La9Ru4In5 (space group I4/mmm), (110) surface, ending in 4 La over 2 Ru / DFT-r2SCAN / E_vac − EF: 2.42 eV
La-Cu-Ga compound La2Cu3Ga (space group #69), (111) surface, terminated by 2 Cu, with 2 La beneath / DFT-r2SCAN / E_vac − EF: 3.21 eV
strontium calcium germanide (SrCaGe2) (space group #26), (010) surface, SrGe-terminated, with CaGe beneath / DFT-r2SCAN / E_vac − EF: 2.82 eV
rock-salt BaO, N-for-O substitution, under the most favorable growth conditions for the defect / r²SCAN with HSE06 band edges / formation energy for EF in the middle of the band gap: 1.24 eV